Calculated properties

Within LAK on r²SCAN geometries, an In atom (bonded to 5 O; 3.98 Å from the defect) at interstitial H (charge -1; as a hydroxyl; nearest metals In at 2.4 Å, In at 2.5 Å, Ga at 2.6 Å, Zn at 2.7 Å and Zn at 2.8 Å) in amorphous indium gallium zinc oxide with an atomic ratio of In:Ga:Zn = 3:1:2 (remark: such values missed their lab check, which had only other elements; a learned potential made the glass; metals trap two of the electrons, and in HSE06 such forms are almost never as stable as charge +1; the sign means little, as η is near 1) is found to have a quadrupole coupling C_Q of ¹¹⁵In of 148 MHz.
Within transition-state theory on PBE0-D3(BJ), the gas-phase reaction ZnH(vinyl) → ZnH2 + C2H2 (remark: not checked against measurements) is found to have a log10 of the high-pressure rate constant in s⁻¹ (200 °C) of -12.4, a log10 of the high-pressure rate constant in s⁻¹ (300 °C) of -7.9 and a log10 of the high-pressure rate constant in s⁻¹ (400 °C) of -4.7.
The reaction HCOOH → O2CH* + H* (by O-H scission, with the H going to the surface's N) on clean TiN(100) (cell footprint 1.16 nm²) was studied in optB88-vdW//r²SCAN+rVV10 (remark: r2SCAN+rVV10 missed its lab check on barriers), where its activation barrier (from the adsorbed state) equals 0.01 eV and its transition-state energy (relative to the separated reactants) equals -1.06 eV.
Within optB88-vdW//rev-vdW-DF2, Ta(CH3O)5* on Al-terminated Al3Ta(110) (remark: the same calculation in rev-vdW-DF2 missed its lab check; some starts fell apart, so it may be short-lived) is found to have an adsorption energy (negative if bound) of -3.54 eV and a formation energy (against Ta(s), CH4(g), H2O(g) and H2(g)) of -2.06 eV.